According to GGA-PBEsol, layered hexagonal AlN, held flat, with Ge substituted on 6.25% of cation sites and 2.08% of cation sites left vacant for charge compensation (stress-free, one quasi-random Al44Ge3N48 cell) (remark: not checked against measurements) has a ΔE relative to wurtzite of 189.9 meV per formula unit.

At the GGA-PBEsol level, zincblende Al₀.₈₃Sc₀.₁₇N with 12.5% Y cation substitution (stress-free, one quasi-random Al34Sc8Y6N48 cell) (remark: not checked against measurements) shows a ΔE relative to wurtzite of 97.3 meV per formula unit.

At the GGA-PBEsol level, Li/In co-doped rocksalt ZnO with 8.33% Li and 8.33% In on the cation sites (stress-free, one quasi-random Zn40Li4In4O48 cell) (remark: the same calculation in r2SCAN+rVV10 missed its lab check) shows a ΔE relative to wurtzite of 133.8 meV per formula unit.

At the r2SCAN+rVV10 level, zinc blende Ga0.75Sc0.25N with La on 2.08% of the cation sites (stress-free, one quasi-random Ga35Sc12LaN48 cell) (remark: not checked against measurements) shows a ΔE relative to wurtzite of 60.1 meV per formula unit.

At the HSE06 on r2SCAN+rVV10 geometries level, layered hexagonal Al₀.₇₅Sc₀.₂₅N, held flat, with Ti substituted on 12.5% of cation sites and 4.17% of cation sites left vacant for charge compensation (stress-free, one quasi-random Al28Sc12Ti6N48 cell) (remark: not checked against measurements) shows a ΔE relative to wurtzite of 27.6 meV per formula unit.

At the r2SCAN+rVV10 level, halite-type Al₀.₇₅Sc₀.₂₅N with gallium replacing 33.3% of the host cations (stress-free, one quasi-random Al20Ga16Sc12N48 cell) (remark: this method missed its lab check) shows a ΔE relative to wurtzite of 314.6 meV per formula unit.

At the r²SCAN level, Gd-doped layered hexagonal GaN (8.33% of cation sites, layers held flat) (stress-free, one quasi-random Ga44Gd4N48 cell) (remark: not checked against measurements) shows a ΔE relative to wurtzite of 428.6 meV per formula unit.

At the DFT-LDA level, Nd-doped layered hexagonal AlN (33.3% of cation sites, layers held flat) (stress-free, one quasi-random Al32Nd16N48 cell) (remark: not checked against measurements) shows a ΔE relative to wurtzite of 258.3 meV per formula unit.

According to r²SCAN, rock salt Al0.75Sc0.25N with Zn on 4.17% of the cation sites and O on 4.17% of the anion sites (stress-free, one quasi-random Al34Sc12Zn2N46O2 cell) (remark: the same calculation in r2SCAN+rVV10 missed its lab check) has a ΔE relative to wurtzite of 223.0 meV per formula unit.

At the GGA-PBEsol level, halite-type ZnO with magnesium replacing 16.7% of the host cations (stress-free, one quasi-random Zn40Mg8O48 cell) (remark: the same calculation in r2SCAN+rVV10 missed its lab check) shows a ΔE relative to wurtzite of 149.3 meV per formula unit.

According to DFT-LDA, B-doped layered hexagonal GaN (25% of cation sites, layers held flat) (stress-free, one quasi-random Ga36B12N48 cell) (remark: not checked against measurements) has a ΔE relative to wurtzite of 375.4 meV per formula unit.

At the DFT-LDA level, zb-AlN:Zn,Zr with Zn on 12.5% and Zr on 12.5% of cation sites (stress-free, one quasi-random Al36Zn6Zr6N48 cell) (remark: not checked against measurements) shows a ΔE relative to wurtzite of 28.7 meV per formula unit.

At the r2SCAN+rVV10 level, rock salt AlN with B on 16.7% of the cation sites (stress-free, one quasi-random Al40B8N48 cell) (remark: this method missed its lab check) shows a ΔE relative to wurtzite of 391.3 meV per formula unit.

At the r2SCAN+rVV10 level, zb-AlN:Ca,Zr with Ca on 25% and Zr on 25% of cation sites (stress-free, one quasi-random Al24Ca12Zr12N48 cell) (remark: not checked against measurements) shows a ΔE relative to wurtzite of 147.1 meV per formula unit.

According to DFT-LDA, (Zn, Zr) co-doped layered hexagonal GaN with 4.17% Zn and 4.17% Zr on the cation sites, layers held flat (stress-free, one quasi-random Ga44Zn2Zr2N48 cell) (remark: not checked against measurements) has a ΔE relative to wurtzite of 421.4 meV per formula unit.

At the HSE06 on r2SCAN+rVV10 geometries level, (Zn, Ti) co-doped layered hexagonal AlN with 16.7% Zn and 16.7% Ti on the cation sites, layers held flat (stress-free, one quasi-random Al32Zn8Ti8N48 cell) (remark: not checked against measurements) shows a ΔE relative to wurtzite of 153.7 meV per formula unit.

According to DFT-LDA, zincblende Ga₀.₇₅Sc₀.₂₅N with 12.5% Y cation substitution (stress-free, one quasi-random Ga30Sc12Y6N48 cell) (remark: not checked against measurements) has a ΔE relative to wurtzite of 72.5 meV per formula unit.

According to GGA-PBEsol, halite-type AlN with yttrium replacing 25% of the host cations (stress-free, one quasi-random Al36Y12N48 cell) (remark: the same calculation in r2SCAN+rVV10 missed its lab check) has a ΔE relative to wurtzite of 285.4 meV per formula unit.

According to r²SCAN, a zb-GaN supercell whose cation sublattice is 4.17% beryllium and whose anion sublattice is 4.17% oxygen (stress-free, one quasi-random Ga46Be2N46O2 cell) (remark: not checked against measurements) has a ΔE relative to wurtzite of 14.4 meV per formula unit.

According to r²SCAN, layered hexagonal (held flat) Al0.67Sc0.33N with compensating vacancies on 2.08% of the cation sites and compensating vacancies on 2.08% of the N sites (stress-free, one quasi-random Al31Sc16N47 cell) (remark: not checked against measurements) has a ΔE relative to wurtzite of 62.0 meV per formula unit.

According to DFT-LDA, halite-type AlN with chromium replacing 50% of the host cations (stress-free, one quasi-random Al24Cr24N48 cell) (remark: the same calculation in r2SCAN+rVV10 missed its lab check; a structure wasn't relaxed in its final electronic state; an electronic state is unsure; a structure has almost no gap, so the k-mesh may be too coarse; sensitive to the k-mesh or electronic state) has a ΔE relative to wurtzite of -232.2 meV per formula unit.

At the r²SCAN level, layered hexagonal Al₀.₇₅Sc₀.₂₅N, held flat, with Ge substituted on 6.25% of cation sites and 2.08% of cation sites left vacant for charge compensation (stress-free, one quasi-random Al32Sc12Ge3N48 cell) (remark: not checked against measurements) shows a ΔE relative to wurtzite of 147.9 meV per formula unit.

According to r²SCAN, Ti-doped rocksalt GaN with Ti on 18.8% of cation sites and charge-compensating cation vacancies on 6.25% (stress-free, one quasi-random Ga36Ti9N48 cell) (remark: the same calculation in r2SCAN+rVV10 missed its lab check) has a ΔE relative to wurtzite of 535.1 meV per formula unit.

According to GGA-PBEsol, In-doped layered hexagonal Al₀.₈₃Sc₀.₁₇N (8.33% of cation sites, layers held flat) (stress-free, one quasi-random Al36Sc8In4N48 cell) (remark: not checked against measurements) has a ΔE relative to wurtzite of 147.3 meV per formula unit.

According to GGA-PBEsol, halite-type ZnO with magnesium replacing 25% of the host cations (stress-free, one quasi-random Zn36Mg12O48 cell) (remark: the same calculation in r2SCAN+rVV10 missed its lab check) has a ΔE relative to wurtzite of 106.2 meV per formula unit.

At the r²SCAN level, layered hexagonal (held flat) ZnO with Sc on 4.17% of the cation sites and compensating vacancies on 2.08% of the cation sites (stress-free, one quasi-random Zn45Sc2O48 cell) (remark: not checked against measurements) shows a ΔE relative to wurtzite of 88.0 meV per formula unit.

At the HSE06 on r2SCAN+rVV10 geometries level, layered h-AlN (constrained flat) doped with 8.33 cat.% Mg and with O on 8.33% of the anion sites (stress-free, one quasi-random Al44Mg4N44O4 cell) (remark: not checked against measurements) shows a ΔE relative to wurtzite of 179.3 meV per formula unit.

At the DFT-LDA level, halite-type AlN with dysprosium replacing 4.17% of the host cations (stress-free, one quasi-random Al46Dy2N48 cell) (remark: the same calculation in r2SCAN+rVV10 missed its lab check) shows a ΔE relative to wurtzite of 232.0 meV per formula unit.

At the DFT-LDA level, layered hexagonal (held flat) GaN with Mg on 16.7% of the cation sites and Nb on 8.33% of the cation sites (stress-free, one quasi-random Ga36Mg8Nb4N48 cell) (remark: not checked against measurements) shows a ΔE relative to wurtzite of 302.4 meV per formula unit.

According to HSE06 on r2SCAN+rVV10 geometries, zb-AlN:Be,Hf with Be on 4.17% and Hf on 4.17% of cation sites (stress-free, one quasi-random Al44Be2Hf2N48 cell) (remark: not checked against measurements) has a ΔE relative to wurtzite of 66.8 meV per formula unit.

According to DFT-LDA, a zb-GaN supercell whose cation sublattice is 2.08% beryllium and whose anion sublattice is 2.08% oxygen (stress-free, one quasi-random Ga47BeN47O cell) (remark: not checked against measurements) has a ΔE relative to wurtzite of 10.4 meV per formula unit.

At the r2SCAN+rVV10 level, Lu-doped layered hexagonal Al₀.₈₃Sc₀.₁₇N (2.08% of cation sites, layers held flat) (stress-free, one quasi-random Al39Sc8LuN48 cell) (remark: not checked against measurements) shows a ΔE relative to wurtzite of 142.2 meV per formula unit.